Computed values

Cs2ScLuS4 [P-3m1]
functional: r²SCAN+D3(BJ)-ATM
remark: without LO-TO splitting
highest phonon wavenumber at q = 0 (without LO–TO splitting): 343 cm-1

RbScTe2 [R-3m], +1% uniaxial strain along [1-100], other dimensions held
functional: r2SCAN meta-GGA
remark: without LO-TO splitting
highest phonon wavenumber at q = 0 (without LO–TO splitting): 232 cm-1

AgIn3Sb2Te2 [P-4m2], +3% biaxial strain in the (001) plane
functional: r2SCAN meta-GGA
remark: without LO-TO splitting
highest phonon wavenumber at q = 0 (without LO–TO splitting): 171 cm-1

BTe [Fmm2]
functional: HSE06+D3
remark: without LO-TO splitting
highest phonon wavenumber at q = 0 (without LO–TO splitting): 965 cm-1

F3KLi2 [Immm], +1.6% biaxial strain in the (010) plane
functional: PET-MAD-S 1.6 (machine-learned potential)
remark: without LO-TO splitting
highest phonon wavenumber at q = 0 (without LO–TO splitting): 456 cm-1

Cl4KRb2Tl [P2/m]
functional: N12
remark: without LO-TO splitting
highest phonon wavenumber at q = 0 (without LO–TO splitting): 157 cm-1

CuIr2Zn [C2/m]
functional: DFT-LDA
remark: without LO-TO splitting
highest phonon wavenumber at q = 0 (without LO–TO splitting): 264 cm-1

hcp cobalt metal, +3% shear strain between [1-100] and [0001]
functional: EAM (force field)
remark: without LO-TO splitting
highest phonon wavenumber at q = 0 (without LO–TO splitting): 322 cm-1

Ba4Hf3O10 [I4/mmm], +2.25% shear strain between [100] and [001]
functional: PET-OMat-S (machine-learned potential)
remark: without LO-TO splitting
highest phonon wavenumber at q = 0 (without LO–TO splitting): 682 cm-1

Al2GaIn3N6 [P3m1], +2.4% biaxial strain in the (0001) plane
functional: PET-OMAD-S (machine-learned potential)
remark: without LO-TO splitting
highest phonon wavenumber at q = 0 (without LO–TO splitting): 747 cm-1

Ge2N2O [Cmc2_1]
functional: DFT (PBEsol)
remark: without LO-TO splitting
highest phonon wavenumber at q = 0 (without LO–TO splitting): 882 cm-1

InMn4Nb [F-43m]
functional: DFT (PBEsol)
remark: without LO-TO splitting
highest phonon wavenumber at q = 0 (without LO–TO splitting): 335 cm-1